Calculated properties

compound, space group, case, method, remark, result
hexagonal La2O3, "P-3m1, trigonal", "O self-interstitial (O_i), total magnetic moment 1 μB for q = -1 and 0 μB for q = -2", DD-r²SCAN, one charge is never the lowest (negative U), mass-weighted displacement ΔQ between the charge states (-1/-2) 3.98 amu^½ Å; largest displacement of an atom between the charge states (-1/-2) 0.19 Å
alpha-quartz SiO2, -, "interstitial F atom (F_i), total magnetic moment 1 μB for q = 0 and 0 μB for q = -1", HSE, -, mass-weighted displacement ΔQ between the charge states (0/-1) 4.30 amu^½ Å; largest displacement of an atom between the charge states (0/-1) 0.48 Å
HfZrO4, "Pc, monoclinic", "La–vacancy defect pair (LaZr–VO), on the O sublattice with 1 Hf and 2 Zr neighbours, average bond length 2.11 Å, total magnetization 1 μB for q = 0 and 0 μB for q = -1", r²SCAN, -, mass-weighted displacement ΔQ between the charge states (0/-1) 1.99 amu^½ Å; largest displacement of an atom between the charge states (0/-1) 0.12 Å
argutite (GeO2), -, "Cu on the Ge site (CuGe), total magnetic moment 3 μB for q = 0 and 2 μB for q = -1", DD-r²SCAN, -, mass-weighted displacement ΔQ between the charge states (0/-1) 2.28 amu^½ Å; largest displacement of an atom between the charge states (0/-1) 0.19 Å
near-interface Al_Hf in an a-HfO2/a-InGaZn4O7 stack, -, "a-HfO2 side, 1.0 Å from interface 1, site with 5 O nearest neighbors", HSE, one site in one model; involves a charge at which the stack's own anions bond to each other; not converged with the cell's size; this method missed its lab check; includes rebonding, mass-weighted displacement ΔQ between the charge states (+1/-1) 19.4 amu^½ Å
rutile SnO2, P42/mnm, "vacancy of Sn, net spin 2 μB at charge -2 and 1 μB at charge -3", HSE, one charge is never the lowest (negative U), mass-weighted displacement ΔQ between the charge states (-2/-3) 3.06 amu^½ Å; largest displacement of an atom between the charge states (-2/-3) 0.21 Å
H interstitial defect in the vicinity of the nitrided SiO2/4H-SiC{0001} polar-face interface, -, "0.3 Å inside amorphous SiO2 from interface 2 between nitrided SiO2 and the (000-1) C face of 4H-SiC, coordinated by 1 N (q = +1) or 1 C (q = -1)", HSE, one site in one model; a metastable level; includes a wider rearrangement of the stack; its rebonding leaves an atom further out short of a bond; this method missed its lab check; includes rebonding, mass-weighted displacement ΔQ between the charge states (+1/0) 11.9 amu^½ Å
Ge on Si's site near the interface of HfO2/SiO2 on Si(001), -, "0.7 Å into the amorphous SiO2 from interface 2, the first interface of SiO2 with HfO2, at a site bonded to 4 O", HSE, one site in one model; a metastable level; includes a wider rearrangement of the stack; not converged with the cell's size; this method missed its lab check; includes rebonding, mass-weighted displacement ΔQ between the charge states (0/-1) 9.3 amu^½ Å
α-Al2O3, R-3c, "W on Al's site, net spin 0 μB at charge +3 and 1 μB at charge +2", DD-r²SCAN, a lower state was found, mass-weighted displacement ΔQ between the charge states (+3/+2) 1.25 amu^½ Å; largest displacement of an atom between the charge states (+3/+2) 0.12 Å
ZnO, -, "Cu–vacancy defect pair (CuZn–VZn), total magnetic moment 2 μB for q = -1 and 1 μB for q = -2, metastable configuration at q = -1", DD-r²SCAN, -, mass-weighted displacement ΔQ between the charge states (-1/-2) 2.73 amu^½ Å; largest displacement of an atom between the charge states (-1/-2) 0.23 Å
monoclinic HfO2, "P21/c, monoclinic", "C–vacancy defect pair (CO–VO), first O site 4-coordinate by Hf, mean 2.20 Å, second O site 3-coordinate by Hf, mean 2.08 Å, spin-only moments 0 μB (charge +2) and 1 μB (charge +1), charge +2 in a higher-lying local minimum", DD-r²SCAN, one charge is never the lowest (negative U), mass-weighted displacement ΔQ between the charge states (+2/+1) 5.78 amu^½ Å; largest displacement of an atom between the charge states (+2/+1) 0.65 Å
cubic Y2O3, Ia-3, "vacancy of Y, on the Y site with 6 O neighbours at a mean 2.28 Å, net spin 0 μB at charge -1 and 1 μB at charge -2, in a metastable form at charge -2", HSE, one charge is never the lowest (negative U), mass-weighted displacement ΔQ between the charge states (-1/-2) 6.60 amu^½ Å; largest displacement of an atom between the charge states (-1/-2) 1.00 Å
fluorite CaF2, -, "O on the F site (OF), total magnetic moment 1 μB for q = +2 and 0 μB for q = +1", HSE, -, mass-weighted displacement ΔQ between the charge states (+2/+1) 4.25 amu^½ Å; largest displacement of an atom between the charge states (+2/+1) 0.42 Å
bixbyite In2O3, -, "H–O defect pair (H_i–O_i), total magnetic moment 1 μB for q = +2 and 0 μB for q = +1, metastable configuration at q = +2", DD-r²SCAN, the pair isn't bound at some charges, mass-weighted displacement ΔQ between the charge states (+2/+1) 3.09 amu^½ Å; largest displacement of an atom between the charge states (+2/+1) 0.46 Å
GaAs, -, "Ga–H defect pair (Ga_As–H_i), total magnetic moment 0 μB for q = +1 and 1 μB for q = 0", r²SCAN, the spin is unsure, mass-weighted displacement ΔQ between the charge states (+1/0) 1.49 amu^½ Å; largest displacement of an atom between the charge states (+1/0) 0.09 Å
β-Ga2O3, C2/m, "N on O's site next to a vacancy of Ga, on the Ga site with 4 O neighbours at a mean 1.84 Å and the O site with 3 Ga neighbours at a mean 1.91 Å, net spin 1 μB at charge +3 and 0 μB at charge +2, in a metastable form at charge +2", HISS, one charge is never the lowest (negative U); the same atoms are lower as another defect; it has rearranged away from the named sites, mass-weighted displacement ΔQ between the charge states (+3/+2) 2.77 amu^½ Å; largest displacement of an atom between the charge states (+3/+2) 0.18 Å